When a 2D sheet of ScSbSe₂Te [No. 160] (1 monolayer) is calculated with PBE+D3(BJ) (remark: doubtful), the VBM depth below vacuum is 5.97 eV.

We ran HSE06@PBE on the (110) surface of GeSiO₄ [No. 109] (thickness t = 4.3 Å) and found that its VBM depth below vacuum is 10.05 eV.

When the (100) surface of K₂S₃ [No. 36] (thickness t = 10.7 Å) is calculated with PBEsol, the VBM depth below vacuum is 4.75 eV.

We ran HSE06@PBE on the (0001) surface of rhombohedral LaOF (thickness t = 6.7 Å) and found that its VBM depth below vacuum is 6.70 eV.

We ran PBEsol on the (112̄0) surface of MgZnO₂ [No. 156] (thickness t = 8.2 Å) and found that its VBM depth below vacuum is 5.63 eV.

When the (010) surface of m-HfO₂ (thickness t = 7.8 Å) is calculated with PBE, the VBM depth below vacuum is 3.78 eV.

When the (112̄0) surface of Hg₂ZnS₂Se [No. 156] (thickness t = 6.2 Å) is calculated with LDA, the VBM depth below vacuum is 5.92 eV.

We ran vdW-DF-cx on the (100) surface of TaPO₅ [No. 129] (thickness t = 6.5 Å) and found that its VBM depth below vacuum is 7.93 eV.

When the (010) surface of SnGeN₂ [No. 46] (thickness t = 3.9 Å) is calculated with HSE06@PBE, the VBM depth below vacuum is 5.47 eV.

We ran BLYP on the (110) surface of BC8 Ge (H-terminated 4.9 Å slab) and found that its VBM depth below vacuum is 4.64 eV.

In experiments on SnO2 (P42/mnm), the ionisation energy is 7.9 eV. We ran r2SCAN+D3(BJ) on a 2D sheet of SnO₂ [No. 164] (1 monolayer) and found that its VBM depth below vacuum is 8.78 eV.

We ran rev-vdW-DF2 on a 2D sheet of HfSnS₄ [No. 12] (1 monolayer) and found that its VBM depth below vacuum is 6.71 eV.

When a 2D sheet of InGaSeTe [No. 160] (2 ML) is calculated with LDA (remark: doubtful), the VBM depth below vacuum is 4.95 eV.

We ran PBEsol on the (11-20) surface of LiGaS2 [P3m1] (3.8 Å film) and found that its VBM depth below vacuum is 6.57 eV.

When the (010) surface of GeSc₂SeTe₃ [No. 44] (thickness t = 8.7 Å) is calculated with PBEsol, the VBM depth below vacuum is 4.49 eV.

We ran PBEsol on the (10-10) surface of KAlMo2O8 [P-3m1] (9.7 Å film) and found that its VBM depth below vacuum is 6.37 eV.